Q: What does DFT-PBEsol give for Mg1 Rh1 Sb1 [F-43m] (remark: without LO-TO splitting)?
A: The top zone-centre optical mode is 249 cm^-1.